Crystal	Space group	Theory	Energy of mixing from Zr2Si2TeSe and Zr2Ge2TeSe in the P4mm structure [meV/atom]
ordered ZrSi0.75Ge0.25Te0.5Se0.5	Fmm2, orthorhombic	HSE06	2.509